Simulation summary

The (100) face of PtNi₆ in C2/m, monoclinic (14.9 Å slab) was studied in MEAM (force field), where its E_surf equals 1.7 J/m².

The (001) surface of MgTa2O6 in P42/mnm (4.6 Å film) was studied in SevenNet-l3i5 (machine-learned potential), where its E_surf equals 2.4 J/m².

The (010) face of Zn₂SSe in Cm, monoclinic (3.9 Å slab) was studied in LDA (remark: doubtful: it includes the strain energy of another functional's geometry), where its E_surf equals 0.6 J/m².

The (112̄0) face of InGaSb₂ in P3m1, trigonal (6.7 Å slab) was studied in PET-OMat-S (machine-learned potential), where its E_surf equals 0.3 J/m².

Within PBE, the (001) face of B1 yttrium bismuthide (15.6 Å slab) (remark: doubtful: it includes the strain energy of another functional's geometry) is found to have an E_surf of 0.4 J/m².

The (110) face of B2 AlRu in Pm3̄m, cubic (10.6 Å slab) was studied in PBEsol (remark: doubtful: it includes the strain energy of another functional's geometry), where its E_surf equals 2.6 J/m².

Within PBE, the (101̄0) face of MgLiP in P6̄2m, hexagonal (5.7 Å slab) is found to have an E_surf of 0.9 J/m².

The (112̄0) face of AsP in R3m, rhombohedral (21.8 Å slab) was studied in MACE-MPA-0+D3(BJ) (machine-learned potential), where its E_surf equals 0.8 J/m².

The (112̄0) face of AlB₂N₃ in P3m1, trigonal (5.5 Å slab) was studied in PET-MAD-S 1.6 (machine-learned potential), where its E_surf equals 0.5 J/m².

The (010) face of Y₄InN₅ in Immm, orthorhombic (7.3 Å slab) was studied in optB88-vdW (remark: doubtful: it includes the strain energy of another functional's geometry), where its E_surf equals 1.2 J/m².

Within PBEsol, the (11-20) surface of CdHgTe2 in P3m1 (11.5 Å film) is found to have an E_surf of 0.2 J/m².

The (110) surface of C11b Cr2Al in I4/mmm (4.1 Å film) was studied in SevenNet-l3i5 (machine-learned potential), where its E_surf equals 2.4 J/m².

The (101̄0) face of Cr₃NiSb₄ in P3̄m1, trigonal (10.3 Å slab) was studied in PBEsol, where its E_surf equals 1.1 J/m².

Within r2SCAN, the (0001) surface of MgCuO3 in R-3 (9.1 Å film) is found to have an E_surf of 0.8 J/m².

The (001) face of triclinic ruthenium tetraphosphide (18.8 Å slab) was studied in PBE, where its E_surf equals 1.4 J/m².

Within PBE, the (001) face of AuInSn in C2/m, monoclinic (11.6 Å slab) is found to have an E_surf of 0.3 J/m².